{"formula": "AgCa2Si", "sg": "R3m", "xc": "r²SCAN+rVV10", "shear modulus [GPa]": 16.5, "Young's modulus [GPa]": 41.8, "Poisson ratio": 0.27, "density [g/cm³]": 3.04, "hydrostatic bulk modulus [GPa]": 25.9, "universal anisotropy index": 2.6}
{"formula": "ZrCuGa", "sg": "Imm2", "xc": "r²SCAN", "shear modulus [GPa]": 78.2, "Young's modulus [GPa]": 196, "Poisson ratio": 0.25, "density [g/cm³]": 7.59, "hydrostatic bulk modulus [GPa]": 131, "universal anisotropy index": 0.17}
{"formula": "Zr2Ta2C3", "sg": "C2/m", "xc": "r²SCAN", "shear modulus [GPa]": 150, "Young's modulus [GPa]": 366, "Poisson ratio": 0.22, "density [g/cm³]": 10.1, "hydrostatic bulk modulus [GPa]": 217, "universal anisotropy index": 0.26}
{"formula": "AuPtSr5", "sg": "P21/m", "xc": "r²SCAN", "shear modulus [GPa]": 10.0, "Young's modulus [GPa]": 25.7, "Poisson ratio": 0.29, "density [g/cm³]": 5.04, "hydrostatic bulk modulus [GPa]": 19.6, "universal anisotropy index": 1.2}
{"formula": "TiCr3Mg2S8", "sg": "R-3m", "xc": "r²SCAN", "shear modulus [GPa]": 30.4, "Young's modulus [GPa]": 81.7, "Poisson ratio": 0.34, "density [g/cm³]": 3.15, "hydrostatic bulk modulus [GPa]": 86.6, "universal anisotropy index": 1.1}
{"formula": "PtRh2Fe", "sg": "I-4m2", "xc": "r²SCAN", "shear modulus [GPa]": 110, "Young's modulus [GPa]": 286, "Poisson ratio": 0.30, "density [g/cm³]": 13.7, "hydrostatic bulk modulus [GPa]": 239, "universal anisotropy index": 0.73}
{"formula": "In2CuSeS3", "sg": "P1", "xc": "r²SCAN", "shear modulus [GPa]": 12.0, "Young's modulus [GPa]": 32.5, "Poisson ratio": 0.35, "density [g/cm³]": 4.59, "hydrostatic bulk modulus [GPa]": 36.5, "universal anisotropy index": 3.3}
{"formula": "C6H12CaMnO12", "sg": "C2/c", "xc": "r²SCAN+U+rVV10", "shear modulus [GPa]": 14.3, "Young's modulus [GPa]": 37.4, "Poisson ratio": 0.31, "density [g/cm³]": 2.11, "hydrostatic bulk modulus [GPa]": 29.5, "universal anisotropy index": 1.9}
{"formula": "CuNi3La4", "sg": "Pmm2", "xc": "r²SCAN", "shear modulus [GPa]": 10.5, "Young's modulus [GPa]": 29.5, "Poisson ratio": 0.41, "density [g/cm³]": 7.08, "hydrostatic bulk modulus [GPa]": 51.8, "universal anisotropy index": 2.0}
{"formula": "YCuZrS4", "sg": "Imma", "xc": "r²SCAN", "shear modulus [GPa]": 34.9, "Young's modulus [GPa]": 90.6, "Poisson ratio": 0.30, "density [g/cm³]": 4.06, "hydrostatic bulk modulus [GPa]": 74.5, "universal anisotropy index": 0.21}
{"formula": "Sr2MnGaTe5", "sg": "Cmc21", "xc": "r²SCAN+rVV10", "shear modulus [GPa]": 14.8, "Young's modulus [GPa]": 37.8, "Poisson ratio": 0.27, "density [g/cm³]": 5.43, "hydrostatic bulk modulus [GPa]": 27.3, "universal anisotropy index": 0.61}
{"formula": "Ga2AgPdSc4", "sg": "R-3m", "xc": "r²SCAN", "shear modulus [GPa]": 32.3, "Young's modulus [GPa]": 87.2, "Poisson ratio": 0.35, "density [g/cm³]": 5.86, "hydrostatic bulk modulus [GPa]": 95.4, "universal anisotropy index": 2.4}
{"formula": "AlPt2Y6", "sg": "Immm", "xc": "r²SCAN", "shear modulus [GPa]": 29.1, "Young's modulus [GPa]": 76.3, "Poisson ratio": 0.31, "density [g/cm³]": 6.65, "hydrostatic bulk modulus [GPa]": 66.1, "universal anisotropy index": 0.06}
{"formula": "Rh2NiW", "sg": "Pmmn", "xc": "r²SCAN", "shear modulus [GPa]": 112, "Young's modulus [GPa]": 298, "Poisson ratio": 0.33, "density [g/cm³]": 14, "hydrostatic bulk modulus [GPa]": 293, "universal anisotropy index": 0.18}
{"formula": "Ni2BaP3", "sg": "Cmcm", "xc": "r²SCAN", "shear modulus [GPa]": 33.1, "Young's modulus [GPa]": 84.0, "Poisson ratio": 0.27, "density [g/cm³]": 4.96, "hydrostatic bulk modulus [GPa]": 54.6, "universal anisotropy index": 1.7}
{"formula": "CeLi3Sb2", "sg": "P-3m1", "xc": "r²SCAN", "shear modulus [GPa]": 32.6, "Young's modulus [GPa]": 78.1, "Poisson ratio": 0.20, "density [g/cm³]": 4.90, "hydrostatic bulk modulus [GPa]": 43.2, "universal anisotropy index": 1.1}
{"formula": "C5H6O6U", "sg": "P21/c", "xc": "r²SCAN+rVV10", "shear modulus [GPa]": 9.9, "Young's modulus [GPa]": 25.6, "Poisson ratio": 0.30, "density [g/cm³]": 3.53, "hydrostatic bulk modulus [GPa]": 16.1, "universal anisotropy index": 5.5}
{"formula": "Zn4TiZr", "sg": "F-43m", "xc": "r²SCAN", "shear modulus [GPa]": 73.2, "Young's modulus [GPa]": 181, "Poisson ratio": 0.24, "density [g/cm³]": 7.07, "hydrostatic bulk modulus [GPa]": 116, "universal anisotropy index": 0.01}
{"formula": "Cu2ZrSc3", "sg": "P4/mmm", "xc": "r²SCAN", "shear modulus [GPa]": 42.2, "Young's modulus [GPa]": 108, "Poisson ratio": 0.28, "density [g/cm³]": 5.08, "hydrostatic bulk modulus [GPa]": 83.1, "universal anisotropy index": 0.12}
{"formula": "BaCu2P2O8", "sg": "P-1", "xc": "r²SCAN", "shear modulus [GPa]": 29.7, "Young's modulus [GPa]": 76.1, "Poisson ratio": 0.28, "density [g/cm³]": 4.16, "hydrostatic bulk modulus [GPa]": 55.7, "universal anisotropy index": 0.83}
{"formula": "PtNi8Co2", "sg": "C2/m", "xc": "r²SCAN", "shear modulus [GPa]": 101, "Young's modulus [GPa]": 263, "Poisson ratio": 0.30, "density [g/cm³]": 10.7, "hydrostatic bulk modulus [GPa]": 224, "universal anisotropy index": 1.1}
{"formula": "WMnZn2O6", "sg": "R3", "xc": "r²SCAN+U", "shear modulus [GPa]": 60.9, "Young's modulus [GPa]": 160, "Poisson ratio": 0.32, "density [g/cm³]": 6.98, "hydrostatic bulk modulus [GPa]": 145, "universal anisotropy index": 0.27}
{"formula": "BiMnO4", "sg": "I41md", "xc": "r²SCAN+U", "shear modulus [GPa]": 63.1, "Young's modulus [GPa]": 166, "Poisson ratio": 0.32, "density [g/cm³]": 7.42, "hydrostatic bulk modulus [GPa]": 144, "universal anisotropy index": 2.0}
{"formula": "Sr3Mn2ZrO9", "sg": "P-3m1", "xc": "r²SCAN+U", "shear modulus [GPa]": 115, "Young's modulus [GPa]": 284, "Poisson ratio": 0.23, "density [g/cm³]": 5.64, "hydrostatic bulk modulus [GPa]": 177, "universal anisotropy index": 0.02}